{"compound": "Br⁺ fragment ion production via e⁻ + ZrBr3 → ZrBr2 + Br⁺ + 2e⁻ in the gas phase", "method": "B2GP-PLYP-D3(BJ)//ωB97X-D3(BJ)", "remark": "not checked against measurements", "thermochemical reaction threshold ΔE(0 K) [eV]": 16.31}
{"compound": "SiFN(CH3)2* → SiN(CH3)2* + F* step on the Ni-terminated δ-Ni2Si(100) slab (axes b < a < c)", "method": "optB88-vdW//rev-vdW-DF2", "remark": "not checked against measurements", "energy change of the surface reaction, each species adsorbed on its own [eV]": 0.84}
{"compound": "isolated neutral N–Cu atom pair", "system": "lowest state found, a positive value means Cu is the positive end of the dipole", "method": "scalar-relativistic r²SCAN", "electric dipole moment μ(r = 0.125 Å) [D]": -0.32, "electric dipole moment μ(r = 0.15 Å) [D]": 0.29, "electric dipole moment μ(r = 0.2 Å) [D]": 0.63, "electric dipole moment μ(r = 0.25 Å) [D]": 0.39, "electric dipole moment μ(r = 0.3 Å) [D]": -0.04, "electric dipole moment μ(r = 0.35 Å) [D]": -0.51}
{"compound": "amorphous oxide of In and Ga in the atomic ratio 2:1", "system": "In atom (neighbours O at 2.12, 2.18, 2.23, 2.24 and 2.32 Å; nearest metal Ga at 3.39 Å; 2.28 Å from the defect) at an O vacancy (charge +1; the missing O was bonded to 1 In and 2 Ga; nearest metals Ga at 1.8 Å, Ga at 2.1 Å, In at 2.3 Å, In at 3.1 Å and In at 3.5 Å)", "method": "DFT-r2SCAN", "remark": "not checked against measurements; a learned potential made the glass; it may ionize in a larger cell; this method's Ga and In couplings were 30 to 70% too small in two measured radicals; the isotropic part lacks core polarization; this form is never the stable one in HSE06", "isotropic hyperfine interaction with the indium-115 nucleus [MHz]": 882, "¹¹⁵In hyperfine coupling tensor principal component (smallest in magnitude) [MHz]": 862, "principal hyperfine parameter A_ii of ¹¹⁵In (second largest in magnitude) [MHz]": 865, "¹¹⁵In HFCC (largest-magnitude principal component) [MHz]": 919}
{"compound": "Si(100)-(2×1), with one F on each dimer atom", "system": "etch step (*Ge)(*Si)SiF2 + HF(g) → (*Ge)SiF3 + *SiH (HF breaking the Si-Si back bond; once the site has reacted with 1 F2; Ge in place of one of the site's Si neighbours), 1.18 nm² cell", "method": "RPBE//r²SCAN+rVV10", "remark": "not checked against measurements", "energy change on adsorption of the intact reactant (negative if bound) [eV]": 0.09, "energy of the product state with respect to the non-interacting reactants [eV]": -0.77}
{"compound": "the first transition state in the aqueous cleavage of the Zr-N bond of Zr(OH)3-NHZr(OH)3 (a cluster model of the oxidised surface of a nitride of Zr) by HF2⁻", "system": "3 further explicit waters, etchant at 1 mol/L, a path on which the metal first binds the new group; at this point: Zr-F forms", "method": "ωB97M-V/SMD//B3LYP-D4", "Zr(central)–N(leaving) Wiberg index": 0.47, "IAO-derived charge of the zirconium center [e]": 1.77, "charge of the departing N atom in the intrinsic atomic orbital basis [e]": -0.97, "Wiberg bond order (WBO) of the forming zirconium–fluorine bond": 0.07}
{"compound": "Co_6 cluster on the clean W-terminated WC(0001) surface", "system": "adsorbed without reacting with the surface", "method": "RPBE", "remark": "the same calculation in r2SCAN+rVV10 missed its lab check; a larger cell may hold a lower, longer shape", "energy of the heaped or upright form less the flat-lying form [eV]": 1.19}
{"compound": "β-Ga2O3", "space_group": "C2/m", "system": "interstitial N, net spin 1 μB at charge 0 and 0 μB at charge -1, in a metastable form at charge 0", "method": "DFT-r2SCAN", "remark": "such values missed their lab check", "Franck–Condon energy E_FC in final charge state 0, from the ground-state geometry of initial charge state -1 [eV]": 1.17, "Huang–Rhys factor for lattice relaxation after the charge-state change -1 → 0, evaluated in charge state 0": 29, "effective mode energy in charge state 0, one-dimensional 0/-1 configuration coordinate [meV]": 35, "Franck–Condon energy E_FC in final charge state -1, from the ground-state geometry of initial charge state 0 [eV]": 1.48, "Huang–Rhys factor for lattice relaxation after the charge-state change 0 → -1, evaluated in charge state -1": 31, "effective mode energy in charge state -1, one-dimensional 0/-1 configuration coordinate [meV]": 43}
{"compound": "fluorinated anatase TiO2(101) (10.3 F nm⁻²)", "system": "reaction TiCl2* + 2 F* → Ti vacancy + TiF2Cl2(g) at a top Ti atom (originally bonded to 4 O and 2 F), lateral cell area of 1.16 nm²", "method": "r²SCAN+rVV10", "remark": "not checked against measurements; a state may be metastable", "desorption energy of the volatile etch product [eV]": 3.46}
{"compound": "Co solute atom at the Σ3 (111) symmetric tilt grain boundary about [1-10] in fcc Rh", "system": "one solute per 0.75 nm² of boundary area", "method": "DFT-r2SCAN", "remark": "only its sign was checked against measurements; the host has moments that may be an artifact", "free-surface minus interface segregation energy per solute atom (Rice-Wang, negative = embrittling), with the solute at its as-cleaved surface site [eV]": -0.04, "change in work of separation per unit area (solute left in its as-cleaved position) [J m⁻²]": -0.01}
{"compound": "SiH2Cl2 + SiH3 → SiH2Cl + SiH3Cl (abstraction, gas phase)", "method": "ωB97M-V//ωB97X-D3(BJ)", "Eckart transmission coefficient for the highest-energy transition state at 100 °C": 1, "Eckart transmission coefficient for the highest-energy transition state at 200 °C": 1, "Eckart transmission coefficient for the highest-energy transition state at 300 °C": 1, "Eckart transmission coefficient for the highest-energy transition state at 400 °C": 1}
{"compound": "*MoO2Cl2 → *MoO2Cl + *Cl on Mo5Si3(110) (Si-terminated)", "method": "rev-vdW-DF2", "remark": "the barrier may be too low, as DFT didn't follow the whole path; it probably has a faster way to split", "Mo-Cl bond length in the transition state (breaking bond) [angstrom]": 3.15, "imaginary frequency of the transition state (magnitude, rigid slab) [1/cm]": 50, "Bader charge on the adsorbate in the transition state (net) [e]": -2.34, "change in forward activation energy on including zero-point energy [eV]": -0.03}
{"compound": "SiCl4 adsorbed on Si-terminated t-MoSi2(112)", "method": "r²SCAN+rVV10//rev-vdW-DF2", "remark": "the same calculation in rev-vdW-DF2 missed its lab check", "energy of adsorption (negative = exothermic) [eV]": -0.42, "formation energy (gas-phase references: HCl, SiH4, H2) [eV]": -3.75}
{"compound": "an isolated pair of neutral Ni and Mo atoms", "system": "lowest electronic state found, head-on collision, by centre-of-mass energy", "method": "scalar-relativistic MP2", "remark": "not checked against measurements; far from CCSD(T), as second order isn't enough", "apsis of the collision at 10 eV [angstrom]": 1.406}
{"compound": "gaseous GaMe(AsH3)", "system": "name: (arsine)(methyl)gallium", "method": "CCSD(T)//ωB97X-D3(BJ)", "remark": "not checked against measurements", "vertical IP [eV]": 7.53, "adiabatic ionisation energy [eV]": 7.13}
{"compound": "HfSiO4", "space_group": "I41/amd", "system": "In on Si's site, in the growth that favours it most, with chemical potentials relative to the elements of -2.98 eV for In and -7.1 eV for Si", "method": "r²SCAN with HSE06 band edges", "remark": "not converged with the cell's size; not checked against measurements", "energy of formation for net charge +2 with the electron chemical potential at the VBM [eV]": 2.40, "energy of formation for net charge -1 with the electron chemical potential at the VBM [eV]": 6.00, "energy of formation for net charge -2 with the electron chemical potential at the VBM [eV]": 12.80, "energy of formation for net charge -3 with the electron chemical potential at the VBM [eV]": 17.94, "formation energy ΔE_f with the Fermi level at the center of the bandgap [eV]": 2.37}
{"compound": "dissociative attachment process e + RuH(CO)2 → H + Ru(CO)2⁻ in the gas phase", "method": "B2GP-PLYP-D3(BJ)//ωB97X-D3(BJ)", "remark": "not checked against measurements", "thermochemical reaction threshold ΔE(0 K) [eV]": 0.98}
{"compound": "the gas-phase protolysis Rh(C2H4)2Cp + CH3OH → Rh(C2H4)2(CH3O) + CpH", "method": "ωB97X-D3(BJ)", "S(products) − S(reactants) at 298 K and 1 bar [J/(mol K)]": 13.5, "change in zero-point energy on reaction [kJ mol⁻¹]": -8.0}
{"compound": "C", "space_group": "No. 227", "system": "carbon recoil atom, 184-atom simulation box at 0 K, one trajectory at recoil energy 35.7 eV, 4 bonded C neighbours, knock-on along [-1 0.19 0] at 47° to the direction towards one of them, C atom 3.5 Å forward along the recoil axis and 0.7 Å off it", "method": "r²SCAN molecular dynamics", "time to peak potential energy [fs]": 19.9, "PKA displacement magnitude Δr at maximum E_pot [angstrom]": 2.35, "shortest C-C interatomic distance in the supercell during the trajectory [angstrom]": 1.13}
{"compound": "three-step Ru3(CO)12/SiH4/H2 thermal ALD process for RuSi on Ru/Si-terminated RuSi(110) (CsCl structure)", "system": "doses: 10 Pa for 2 s then 100 Pa for 10 s then 100 Pa for 10 s, with 5 s purges", "method": "a mean-field microkinetic model on r²SCAN+rVV10//rev-vdW-DF2 (worse than guessing on published processes)", "remark": "this model missed its lab check; growth from the precursor alone may be false; the model has no sink for the precursor's carbon, so any that stays limits growth; no growth of RuSi, with solid SiO2 favoured; that may be false, as this functional puts deposition too far uphill", "net growth per cycle of ruthenium at a deposition temperature of 100 °C [atoms/nm²]": 0.14, "net growth per cycle of silicon at a deposition temperature of 100 °C [atoms/nm²]": 0.21}
{"compound": "gaseous SiMe2(SiMe3)", "system": "name: dimethyl(trimethylsilyl)silicon", "method": "CCSD(T)//ωB97X-D3(BJ)", "remark": "not checked against measurements", "vertical IP [eV]": 6.93, "adiabatic ionisation energy [eV]": 6.14, "vertical EA [eV]": 0.56, "adiabatic electron affinity [eV]": 1.19, "VDE (anion) [eV]": 1.74}
{"compound": "InGaZnO4 in a low-density amorphous state at 5.24 g/cm³", "system": "O atom (of a hydroxyl; neighbours Ga at 1.89 Å (which has 4 O), In at 2.31 Å (4 O); H at 0.975 Å; 0.97 Å from the defect) at interstitial H (charge -1; as a hydroxyl; nearest metals Ga at 2.5 Å, In at 2.8 Å, Zn at 3.1 Å, Ga at 3.2 Å and Zn at 5.4 Å)", "method": "r²SCAN ΔSCF", "remark": "a learned potential made the glass; it may ionize in a larger cell; metals trap two of the electrons, and in HSE06 such forms are almost never as stable as charge +1; includes a lasting rearrangement of the glass; without the cell's charged background, about 0.2 eV higher per unit of positive charge", "E_B(O 1s) − ⟨E_B(O 1s, defect-free film)⟩ [eV]": 1.74}
{"compound": "gaseous (tert-butylimido)tris(diethylamido)niobium (Nb(NtBu)(NEt2)3)", "system": "C atom (bonded to 3 H and C; the higher in binding energy of 2 such; one of 6 alike), gas phase, single molecule", "method": "PBEsol ΔSCF on r²SCAN+rVV10 geometries", "remark": "its lab check passed, but lacked some of these elements", "C 1s photoelectron peak position on a vacuum-referenced binding-energy scale calibrated with one experimental line [eV]": 289.95, "C 1s core-level shift with respect to C bound to 4 H atoms in gaseous CH4 [eV]": -0.88}
{"compound": "AlN", "system": "chromium incorporated on the aluminum sublattice (Cr_Al), 1 × 10^20 defects per cm^3, each with charge +1 and 2 unpaired electrons, no scattering by free carriers, mean over crystal directions", "method": "HSE06 (partly with r²SCAN force constants) + T-matrix and Boltzmann transport", "remark": "the same calculation in r2SCAN missed its lab check on dopants that give free carriers; leaves out scattering by the defect's spin or reorientation", "κ_L (300 K, defect mass perturbation only) [W/m·K]": 240}
{"compound": "clean Ru(0001)", "system": "reaction RuO4 → RuO3* + O* at a full inhibitor layer of hexanethiol (bound by HexSH → C6H13S* + ½ H2; 5.7 per nm²), less one molecule per cell,, in-plane cell area 1.57 nm², pressure of the gas 10 Pa", "method": "transition-state theory on optB88-vdW//r²SCAN+rVV10", "remark": "not checked against measurements; an unconfirmed saddle; its electronic state is in doubt; the product can fall back, so it assumes a further step that takes 1 s; with estimated vibrations", "log10 of the site-normalised net rate (s⁻¹) at 150 °C, parallel reactions not considered": 2.8, "log10 of the site-normalised net rate (s⁻¹) at 250 °C, parallel reactions not considered": 2.3, "log10 of the site-normalised net rate (s⁻¹) at 350 °C, parallel reactions not considered": 2.1}
{"compound": "antipolar Pbca-Hf0.5Zr0.5O2 with 6.25% of the host cations replaced by scandium and 1.56% of the oxygen sites left vacant to compensate", "system": "epitaxially strained to the (111) plane of the polar phase at -1% biaxial strain, in its own lowest-energy orientation, single Hf15Zr15Sc2O63 SQS", "method": "DFT-r2SCAN", "remark": "not checked against measurements", "shortest edge length of the pseudo-cubic unit cell [angstrom]": 5.009, "second-longest pseudocubic lattice parameter [angstrom]": 5.081, "long-axis lattice parameter of the pseudocubic cell [angstrom]": 5.223}
{"compound": "methylated a-SiO2 slab modeling SiOCH, bearing 2.8 Si-CH3 groups and 1.4 OH groups per nm²", "system": "reaction O-H* + HfCp2Cl2 → O-Hf(C5H5)2Cl* + HCl (HfCp2Cl2 = dichlorobis(cyclopentadienyl)hafnium), in-plane cell area 1.45 nm², pressure of the gas 10 Pa", "method": "transition-state theory on rev-vdW-DF2//r²SCAN+rVV10", "remark": "not checked against measurements; one patch of a glass that a learned potential made; the slab may have a lower form", "−k_B d ln k_des/d(1/T) of the gaseous product at 250 °C [eV]": 0.33, "decadic logarithm of the rate constant for release of the gaseous product from the surface in s⁻¹ at 250 °C": 12.1}
{"compound": "fragmentation of a free BaH molecule into atomic barium and the H⁻ anion upon electron capture", "method": "B2GP-PLYP-D3(BJ)//ωB97X-D3(BJ)", "remark": "not checked against measurements", "thermochemical reaction threshold ΔE(0 K) [eV]": 1.39}
{"compound": "Ga-doped, O-deficient tetragonal ZrO2 (P42/nmc) with Ga on 6.25% of cation sites and compensating vacancies on 1.56% of O sites", "system": "epitaxially strained to the (001) plane of the polar phase at 0% biaxial strain, in its own lowest-energy orientation, single Zr30Ga2O63 SQS", "method": "DFT-r2SCAN", "remark": "not checked against measurements", "shortest edge length of the pseudo-cubic unit cell [angstrom]": 5.062, "second-longest pseudocubic lattice parameter [angstrom]": 5.081, "long-axis lattice parameter of the pseudocubic cell [angstrom]": 5.281}
{"compound": "peroxo species hosting self-trapped holes (charge state +2) in amorphous In-Ga-Zn-O (cation composition 4:2:3)", "system": "within a few Å of a VBM O site (initial bond lengths: O–Zn 1.91 Å, O–In 2.11 and 2.12 Å), E_F = E_CBM, vs. defect-free film", "method": "HISS", "remark": "a learned potential made the glass; not checked against measurements, and a related check on crystals missed; one site in one model", "E_form, charge state +2 [eV]": 4.05}
{"compound": "one As atom filling a single Ni vacancy 0.5 Å beneath the Ni/Si-terminated (111) facet of NiSi", "system": "lattice constants ordered b < a < c, arsenic displaced from the site upon relaxation", "method": "rev-vdW-DF2", "Δz of As from the topmost clean-surface atoms (positive outward) [angstrom]": 1.13, "As displacement from the ideal lattice site [angstrom]": 2.02, "shortest As–Si distance [angstrom]": 2.39, "q_Bader(As) [e]": -0.54, "Δr_max (host atoms) [angstrom]": 0.54}
{"compound": "hydroxylated wurtzite ZnO(0001) with 5.6 bridging OH/nm²", "system": "reaction O-ZnEt* + O3 → O-Zn(OOOEt)* (oxidant's insertion; following O-H* + ZnEt2 → O-ZnEt* + C2H6; the grafted Zn is bonded to one O and one OH of the surface), 1.08 nm² slab cell", "method": "transition-state theory on RPBE//r²SCAN+rVV10", "remark": "not checked against measurements; an electron probably moves on adsorption; its electronic state is in doubt; one determinant describes ozone poorly; the polar slab has an unscreened field; the surface has already gained unpaired spins", "log10 of the rate constant in s⁻¹ from the adsorbed state at 100 °C": 11.0, "log10 of the rate constant in s⁻¹ from the adsorbed state at 200 °C": 11.5, "log10 of the rate constant in s⁻¹ from the adsorbed state at 300 °C": 11.9, "log10 of the rate constant in s⁻¹ from the adsorbed state at 400 °C": 12.2}